Simulation summary

[DFT (r2SCAN)] InTi8Sn7F48 (Cmmm): formation energy per atom = -3.17 eV/atom
[HSEsol] Li8Sn11SBr32 (C2/m): formation energy per atom = -0.97 eV/atom
[DFT (r2SCAN)] BaWS4 (I4_1/acd): formation energy per atom = -1.30 eV/atom
[DFT (r2SCAN)] ordered Sr0.5Ca0.5O2 (R-3): formation energy per atom = -2.03 eV/atom
[DFT (r2SCAN)] Ni5As4S2 (P-3m1): formation energy per atom = -0.30 eV/atom
[DFT (r2SCAN)] Mg4TiTaN6 (C2): formation energy per atom = -1.24 eV/atom
[HSEsol] CsPb26Se26F (Fm-3m): formation energy per atom = -0.66 eV/atom
[DFT (r2SCAN)] RbBiO3 (Pnma): formation energy per atom = -1.18 eV/atom
[r2SCANh] Zn3MoN4 (Pmn2_1): formation energy per atom = -0.36 eV/atom
[DFT (PBEsol)] KSc5Ir4Au2 (P4/mmm): formation energy per atom = -0.83 eV/atom
[DFT (r2SCAN)] Hf6Nb43Ge23 (Pm): formation energy per atom = -0.51 eV/atom
[r2SCAN+rVV10] ordered LiGa0.5Al1.5O2N (Pmc2_1): formation energy per atom = -2.37 eV/atom
[r2SCAN+rVV10] SrCuInS3 (Cmcm): formation energy per atom = -1.19 eV/atom
[DFT (r2SCAN)] SnGeO3 (R-3): formation energy per atom = -1.67 eV/atom
[DFT (r2SCAN)] Mg6Pd5HfBr36 (C2): formation energy per atom = -0.98 eV/atom
[r2SCAN+rVV10] KC7Bi3 (P6/m): formation energy per atom = -0.04 eV/atom